{"formula": "Pb5S4Se", "sg": "R-3m", "case": "(11-20) surface, 8.4 Å film", "xc": "LDA", "calculated electronic band gap [eV]": 1.12}
{"formula": "IrCS₄", "sg": "P2₁/c", "xc": "PBEsol", "compression modulus [GPa]": 60}